First-principles data

| Compound | Case | Method | Remark | Internal electric field along the film normal (positive along the polarization) [MV/cm] |
|---|---|---|---|---|
| a shorted capacitor of polar (Pca21) Hf0.5Zr0.5O2 (001) between W(110) electrodes | 8 cation planes thick, ordered alloy, bcc W strained to fit the film, abrupt single-domain model, polarization counted from cubic fluorite | RPBE on r2SCAN+rVV10 geometries | not checked against measurements | 1.4 |
| (111)-oriented polar orthorhombic Hf0.5Zr0.5O2 (space group Pca2_1) between short-circuited (0001)-oriented ruthenium electrodes | 6 cation planes thick, ordered alloy, hcp Ru strained to fit the film, abrupt single-domain model, polarization counted from cubic fluorite, with 1/2 O removed and 1/2 N added for each outermost cation at its top interface, polarized away from the top interface | LDA on r2SCAN+rVV10 geometries | not checked against measurements | 2.1 |